[r²SCAN-D4/SMD//B3LYP-D4 with 12 explicit outer waters] the aqueous equilibrium [Sn(H2O)5]²⁺ + C10H12N2O8⁴⁻ ⇌ [Sn(C10H12N2O8)]²⁻ + 5 H2O, ligand, in any protonation state: ethylenediaminetetraacetate (remark: the same calculation in ωB97M-V/SMD missed its lab check; the method's mean absolute error on like measurements is 2.9 log units): log10 of the binding constant at 25 °C = 31.1
[ωB97M-V/SMD//B3LYP-D4 with 12 explicit outer waters] reaction [Ru(C2H4NO2)2(H2O)2]⁺ + C2H4NO2⁻ ⇌ [Ru(C2H4NO2)3] + 2 H2O in aqueous solution, ligand, in any protonation state: glycinate (remark: this method missed its lab check; the method's mean absolute error on like measurements is 2.5 log units): log10 of the binding constant at 25 °C = 9.2, standard Gibbs energy of reaction at 25 °C = -52.8 kJ/mol
[r²SCAN-D4/SMD//B3LYP-D4 with 12 explicit outer waters] the aqueous equilibrium [La(H2O)9]³⁺ + C10H12N2O8⁴⁻ ⇌ [La(C10H12N2O8)(H2O)3]⁻ + 6 H2O, ligand, in any protonation state: ethylenediaminetetraacetate (remark: the same calculation in ωB97M-V/SMD missed its lab check; the method's mean absolute error on like measurements is 2.9 log units): log10 of the binding constant at 25 °C = 30.0
[ωB97M-V/SMD//B3LYP-D4 with 12 explicit outer waters] coordination of the C6H6NO6³⁻ ligand to [Co(H2O)6]²⁺ that forms [Co(C6H6NO6)(H2O)2]⁻ and liberates 4 H2O under aqueous conditions, ligand, in any protonation state: nitrilotriacetate (remark: this method missed its lab check; the method's mean absolute error on like measurements is 2.5 log units): log10 of the binding constant at 25 °C = 17.0, standard Gibbs energy of reaction at 25 °C = -96.8 kJ/mol
[ωB97M-V/SMD//B3LYP-D4 with no outer waters] displacement of 2 H2O from [Sn(C2H8NO)(OH)(H2O)3]²⁺(aq) by C2H7NO(aq) to form [Sn(C2H8NO)2(OH)2]²⁺(aq), ligand, in any protonation state: ethanolamine (remark: this method missed its lab check; the method's mean absolute error on like measurements is 9.3 log units): log10 of the binding constant at 25 °C = 6.5, standard Gibbs energy of reaction at 25 °C = -37.4 kJ/mol
[r²SCAN-D4/SMD//B3LYP-D4 with no outer waters] aqueous equilibrium [Pb(SO4)(H2O)3] + SO4²⁻ ⇌ [Pb(SO4)2(H2O)3]²⁻, ligand, in any protonation state: sulfate (remark: the same calculation in ωB97M-V/SMD missed its lab check; the method's mean absolute error on like measurements is 10.1 log units): log10 of the binding constant at 25 °C = 6.1
[PBE0-D3(BJ)/SMD//B3LYP-D4 with no outer waters] complexation equilibrium [Pd(C2O4)(H2O)2](aq) + C2O4²⁻(aq) ⇌ [Pd(C2O4)2]²⁻(aq) + 2 H2O, ligand, in any protonation state: oxalate (remark: the same calculation in ωB97M-V/SMD missed its lab check; the method's mean absolute error on like measurements is 10.0 log units): log10 of the binding constant at 25 °C = 16.5
[ωB97M-V/SMD//B3LYP-D4 with no outer waters] complex formation step NH2OH + [Ti(H2O)6]³⁺ ⇌ [Ti(NH2OH)(H2O)5]³⁺ + H2O in aqueous medium, ligand, in any protonation state: hydroxylamine (remark: this method missed its lab check; the method's mean absolute error on like measurements is 9.3 log units): log10 of the binding constant at 25 °C = 6.0, standard Gibbs energy of reaction at 25 °C = -34.4 kJ/mol
[r²SCAN-D4/SMD//B3LYP-D4 with 12 explicit outer waters] formation of [Ge(H3SiO4)(H2O)2]⁺ from [Ge(H2O)4]²⁺ and H3SiO4⁻ with release of 2 H2O in aqueous solution, ligand, in any protonation state: silicate (remark: the same calculation in ωB97M-V/SMD missed its lab check; the method's mean absolute error on like measurements is 2.9 log units; a structure keeps a stray imaginary mode): log10 of the binding constant at 25 °C = 8.0
[r²SCAN-D4/SMD//B3LYP-D4 with 12 explicit outer waters] reaction [Co(H2PO4)2(H2O)4] + H2PO4⁻ ⇌ [Co(H2PO4)3(H2O)3]⁻ + H2O in aqueous solution, ligand, in any protonation state: phosphate (remark: the same calculation in ωB97M-V/SMD missed its lab check; the method's mean absolute error on like measurements is 2.9 log units): log10 of the binding constant at 25 °C = -2.4
[LC-ωPBE-D3(BJ)/SMD//B3LYP-D4 with no outer waters] [Y(C2H3O2)(H2O)6]²⁺ + C2H3O2⁻ = [Y(C2H3O2)2(H2O)5]⁺ + H2O (aqueous), ligand, in any protonation state: acetate (remark: the same calculation in ωB97M-V/SMD missed its lab check; the method's mean absolute error on like measurements is 10.4 log units): log10 of the binding constant at 25 °C = 7.2
[r²SCAN-D4/SMD//B3LYP-D4 with 12 explicit outer waters] displacement of 2 H2O from aqueous [Cr(C2H8N2)(H2O)4]³⁺ by one C2H8N2 to form [Cr(C2H8N2)2(H2O)2]³⁺, ligand, in any protonation state: ethylenediamine (remark: the same calculation in ωB97M-V/SMD missed its lab check; the method's mean absolute error on like measurements is 2.9 log units; a structure keeps a stray imaginary mode): log10 of the binding constant at 25 °C = 9.3